formula	case	functional	remark	result
amorphous In-Ga oxide (In:Ga = 2:1)	In atom (with a share of the trapped electrons; neighbours O at 2.15, 2.22, 2.23 and 2.55 Å; nearest metal In at 3.05 Å; 1.82 Å from the defect) at an O vacancy with one H 4.3 Å away (charge -1; as H on metal; the missing O was bonded to 2 In and 1 Ga; the metals nearest to the vacant site are In at 1.8 Å, In at 2.0 Å, In at 2.2 Å, In at 2.3 Å and In at 3.8 Å)	LAK on r2SCAN geometries	such values missed their lab check, which had only other elements; a learned potential made the glass; it may ionize in a larger cell; metals trap two of the electrons, and in HSE06 such forms are almost never as stable as charge +1	quadrupole coupling constant C_Q of ¹¹⁵In 321 MHz; EFG asymmetry parameter η 0.70
amorphous InZnO_x (In/Zn = 5/1)	In atom (bonded to 5 O; 3.78 Å from the defect) at an O vacancy holding one H (charge +1; as H on metal; the missing O was bonded to 4 In; nearest metals In at 2.0 Å, In at 2.4 Å, In at 2.5 Å, In at 2.7 Å and Zn at 3.1 Å)	DFT (r2SCAN)	such values missed their lab check, which had only other elements; a learned potential made the glass	quadrupole coupling constant C_Q of ¹¹⁵In -119 MHz; EFG asymmetry parameter η 0.37
amorphous In-Zn oxide (In:Zn = 1:1)	In atom (with a share of the trapped electrons; neighbours O at 2.13, 2.17, 2.19 and 2.45 Å; nearest metal Zn at 2.73 Å; 1.84 Å from the defect) at an O vacancy (charge 0; the missing O was bonded to 2 In and 2 Zn; nearest metals Zn at 1.7 Å, In at 1.8 Å, In at 2.1 Å, Zn at 2.3 Å and Zn at 3.0 Å)	HSE06 on r2SCAN geometries	such values missed their lab check, which had only other elements; a learned potential made the glass	quadrupole coupling constant C_Q of ¹¹⁵In -290 MHz; EFG asymmetry parameter η 0.32
amorphous In-Zn oxide (In:Zn = 2:1)	In atom (bonded to 4 O and 1 H; to 5 O without the defect; 1.93 Å from the defect) at an O vacancy holding one H (charge +1; as H on metal; the missing O was bonded to 1 In and 2 Zn; nearest metals Zn at 1.9 Å, In at 1.9 Å, Zn at 2.4 Å, In at 3.4 Å and In at 3.5 Å)	DFT (r2SCAN)	such values missed their lab check, which had only other elements; a learned potential made the glass	quadrupole coupling constant C_Q of ¹¹⁵In -277 MHz; EFG asymmetry parameter η 0.47
amorphous 5:1:6 indium-gallium-zinc oxide	In atom (bonded to 6 O; 3.24 Å from the defect) at interstitial H (charge -1; as a hydroxyl; nearest metals Zn at 2.3 Å, In at 2.5 Å, Ga at 2.8 Å, In at 3.0 Å and Zn at 3.2 Å)	LAK on r2SCAN geometries	such values missed their lab check, which had only other elements; a learned potential made the glass; it may ionize in a larger cell; metals trap two of the electrons, and in HSE06 such forms are almost never as stable as charge +1; includes a lasting rearrangement of the glass; the sign means little, as η is near 1	quadrupole coupling constant C_Q of ¹¹⁵In -113 MHz
amorphous In-Ga oxide (In:Ga = 1:1)	In atom (bonded to 6 O; 2.65 Å from the defect) at interstitial H (charge +1; as a hydroxyl; nearest metals Ga at 2.5 Å, In at 2.7 Å, In at 2.7 Å, Ga at 2.8 Å and In at 3.1 Å)	DFT (r2SCAN)	such values missed their lab check, which had only other elements; a learned potential made the glass	quadrupole coupling constant C_Q of ¹¹⁵In 201 MHz; EFG asymmetry parameter η 0.79
amorphous InGaZnO4 (cooled at 270 K/ps)	In atom (with a share of the trapped electrons; neighbours O at 2.14, 2.24, 2.25 and 2.29 Å; nearest metal Ga at 2.77 Å; 2.11 Å from the defect) at an O vacancy holding one H (charge -1; as H on metal; the missing O was bonded to 1 In, 1 Ga and 2 Zn; nearest metals Ga at 1.7 Å, Zn at 1.9 Å, In at 2.1 Å, Zn at 2.2 Å and Zn at 3.4 Å)	HSE06 on r2SCAN geometries	such values missed their lab check, which had only other elements; a learned potential made the glass; metals trap two of the electrons, and in HSE06 such forms are almost never as stable as charge +1	quadrupole coupling constant C_Q of ¹¹⁵In 239 MHz; EFG asymmetry parameter η 0.66
amorphous In2O3	In atom (bonded to 4 O at 2.09 to 2.13 Å), defect-free, quenched sample 6	r2SCAN with semicore states	such values missed their lab check, which had only other elements; a learned potential made the glass; the sign means little, as η is near 1	quadrupole coupling constant C_Q of ¹¹⁵In -305 MHz
amorphous In-Ga-Zn oxide (In:Ga:Zn = 2:3:1)	In atom (bonded to 6 O; 2.61 Å from the defect) at interstitial H (charge +1; as a hydroxyl; nearest metals Ga at 2.3 Å, In at 2.6 Å, In at 2.7 Å, In at 2.9 Å and In at 2.9 Å)	DFT (r2SCAN)	such values missed their lab check, which had only other elements; a learned potential made the glass; the sign means little, as η is near 1	quadrupole coupling constant C_Q of ¹¹⁵In 130 MHz; EFG asymmetry parameter η 0.95
amorphous 3:1:1 indium-gallium-zinc oxide	In atom (bonded to 6 O at 2.09 to 2.34 Å), pristine, quenched model 6	LAK on r2SCAN geometries	such values missed their lab check, which had only other elements; a learned potential made the glass; the sign means little, as η is near 1	quadrupole coupling constant C_Q of ¹¹⁵In 166 MHz
amorphous 1:4:1 indium-gallium-zinc oxide	In atom (bonded to 5 O and 1 H; to 6 O without the defect; 1.87 Å from the defect) at interstitial H (charge -1; as H on metal; nearest metals Zn at 1.8 Å, In at 1.9 Å, Ga at 2.9 Å, Zn at 2.9 Å and In at 3.1 Å)	LAK on r2SCAN geometries	such values missed their lab check, which had only other elements; a learned potential made the glass; usually not the lowest form at this charge	quadrupole coupling constant C_Q of ¹¹⁵In -204 MHz
amorphous 3:2:1 indium-gallium-zinc oxide	In atom (with a share of the trapped electrons; neighbours O at 2.15, 2.25 and 2.32 Å; nearest metal Ga at 2.67 Å; 3.34 Å from the defect) at interstitial H (charge -1; as a hydroxyl; nearest metals Ga at 2.4 Å, Ga at 2.5 Å, In at 2.6 Å, In at 2.9 Å and Ga at 3.3 Å)	LAK on r2SCAN geometries	such values missed their lab check, which had only other elements; a learned potential made the glass; metals trap two of the electrons, and in HSE06 such forms are almost never as stable as charge +1	quadrupole coupling constant C_Q of ¹¹⁵In -437 MHz; EFG asymmetry parameter η 0.45
amorphous 4:1:1 indium-gallium-zinc oxide	In atom (bonded to 6 O at 2.08 to 2.27 Å), pristine, quenched model 6	LAK on r2SCAN geometries	such values missed their lab check, which had only other elements; a learned potential made the glass	quadrupole coupling constant C_Q of ¹¹⁵In -123 MHz
amorphous InGaO_x (In/Ga = 3/1)	In atom (bonded to 5 O at 2.05 to 2.21 Å), pristine, quenched model 5	r2SCAN with semicore states	such values missed their lab check, which had only other elements; a learned potential made the glass	quadrupole coupling constant C_Q of ¹¹⁵In 122 MHz
amorphous 5:1:3 indium-gallium-zinc oxide	In atom (bonded to 5 O; 3.86 Å from the defect) at interstitial H (charge -1; as H on metal; nearest metals Zn at 1.7 Å, In at 1.9 Å, Zn at 2.5 Å, Ga at 2.9 Å and In at 3.2 Å)	HSE06 on r2SCAN geometries	such values missed their lab check, which had only other elements; a learned potential made the glass; usually not the lowest form at this charge	quadrupole coupling constant C_Q of ¹¹⁵In -288 MHz
amorphous 1:2:1 indium-gallium-zinc oxide	In atom (neighbours O at 2.06, 2.12, 2.18, 2.31 and 2.63 Å; H at 1.76 Å; nearest metal Ga at 3.12 Å; 1.76 Å from the defect) at an O vacancy with two H 2.2 and 4.7 Å away (charge +2; as one H on metal and a hydroxyl; the missing O was bonded to 2 In, 1 Ga and 1 Zn; the metals nearest to the vacant site are Zn at 2.0 Å, Ga at 2.1 Å, In at 2.5 Å, In at 2.9 Å and Ga at 3.2 Å)	HSE06 on r2SCAN geometries	such values missed their lab check, which had only other elements; a learned potential made the glass	quadrupole coupling constant C_Q of ¹¹⁵In -362 MHz; EFG asymmetry parameter η 0.49
amorphous InZnO_x (In/Zn = 1/3)	In atom (bonded to 4 O at 2.02 to 2.13 Å), pristine, quenched model 6	r2SCAN with semicore states	such values missed their lab check, which had only other elements; a learned potential made the glass	quadrupole coupling constant C_Q of ¹¹⁵In 323 MHz
amorphous In-Ga-Zn oxide (In:Ga:Zn = 10:1:1)	In atom (bonded to 6 O; 3.88 Å from the defect) at an O vacancy (charge 0; the missing O was bonded to 4 In; nearest metals In at 1.7 Å, In at 2.0 Å, In at 2.5 Å, In at 2.9 Å and Zn at 3.7 Å)	LAK on r2SCAN geometries	such values missed their lab check, which had only other elements; a learned potential made the glass	quadrupole coupling constant C_Q of ¹¹⁵In -229 MHz
amorphous 2:1:1 indium-gallium-zinc oxide	In atom (bonded to 6 O; 3.29 Å from the defect) at an O vacancy (charge +2; the missing O was bonded to 3 In and 1 Ga; nearest metals In at 2.2 Å, In at 2.3 Å, Ga at 2.4 Å, In at 2.5 Å and In at 3.3 Å)	LAK on r2SCAN geometries	such values missed their lab check, which had only other elements; a learned potential made the glass; the sign means little, as η is near 1	quadrupole coupling constant C_Q of ¹¹⁵In 168 MHz
amorphous 1:1:2 indium-gallium-zinc oxide	In atom (bonded to 5 O and 1 H; to 6 O without the defect; 2.02 Å from the defect) at an O vacancy with one H 4.3 Å away (charge -1; as H on metal; the missing O was bonded to 2 In and 2 Zn; the metals nearest to the vacant site are In at 1.7 Å, Zn at 1.9 Å, Zn at 2.0 Å, Zn at 2.6 Å and Zn at 3.3 Å)	HSE06 on r2SCAN geometries	such values missed their lab check, which had only other elements; a learned potential made the glass; it may ionize in a larger cell; metals trap two of the electrons, and in HSE06 such forms are almost never as stable as charge +1; includes a lasting rearrangement of the glass	quadrupole coupling constant C_Q of ¹¹⁵In 208 MHz
amorphous 2:1:2 indium-gallium-zinc oxide	In atom (bonded to 5 O; 3.33 Å from the defect) at an O vacancy (charge +2; the missing O was bonded to 2 In, 1 Ga and 1 Zn; nearest metals Zn at 2.0 Å, Ga at 2.5 Å, In at 2.6 Å, In at 2.7 Å and Ga at 2.8 Å)	DFT (r2SCAN)	such values missed their lab check, which had only other elements; a learned potential made the glass	quadrupole coupling constant C_Q of ¹¹⁵In 132 MHz; EFG asymmetry parameter η 0.38
amorphous 2:1:3 indium-gallium-zinc oxide	In atom (with a share of the trapped electrons; neighbours O at 2.16, 2.20, 2.25 and 2.29 Å; nearest metal Ga at 2.70 Å; 5.56 Å from the defect) at an O vacancy holding one H (charge -1; as H on metal; the missing O was bonded to 2 In, 1 Ga and 1 Zn; nearest metals In at 2.0 Å, In at 2.2 Å, Zn at 2.5 Å, Ga at 3.0 Å and Zn at 3.1 Å)	DFT (r2SCAN)	such values missed their lab check, which had only other elements; a learned potential made the glass; metals trap two of the electrons, and in HSE06 such forms are almost never as stable as charge +1; the sign means little, as η is near 1	quadrupole coupling constant C_Q of ¹¹⁵In 235 MHz; EFG asymmetry parameter η 0.96